Within PW91, bct tin in #139 is found to have a N(E) within ~0.4 eV of EF of 0.556 states/eV per atom.

Within DFT (PBEsol), rhombohedral Ge3Si5C5Sn3 in #160 is found to have a N(E) within ~0.4 eV of EF of 0.117 states/eV per atom.

Within r2SCAN+rVV10, orthorhombic tantalum tungsten molybdenum telluride (TaW2MoTe8) in #25 is found to have a N(E) within ~0.4 eV of EF of 0.351 states/eV per atom.

cementite (iron carbide) in #62 (-1% uniaxial strain along [001]) was studied in DFT (PBE), where its N(E) within ~0.4 eV of EF equals 0.859 states/eV per atom, its near-EF spin polarization equals -18.61 %, its largest on-site spin moment equals 2.002 μ_B, its strain energy equals 0.744 meV per atom and its σ (uniaxial, tension positive) equals -2.088 GPa.